DFT results

Crystal	Space group	Theory	Result
monoclinic CdHg2Se3	Cc, monoclinic	the study of doping limits (r2SCAN, against HSE06's band edges)	n-type dopability limit below the conduction-band minimum (CBM) -0.971 eV; p-type dopability limit above the valence band edge 0.01 eV
triclinic AgNb4O32P8Rb3	P1, triclinic	hybrid DFT (HSE06)	mass per unit volume 3.12 g/cm3; formation energy with respect to competing phases 7 meV per atom
Pr2BeSb4	P-4m2	r2SCAN+rVV10	mean atomic volume 26.4 Å^3/atom
monoclinic Cs2Hf2O5	C2/m, monoclinic	DFT (r2SCAN)	E_f -3.03 eV per atom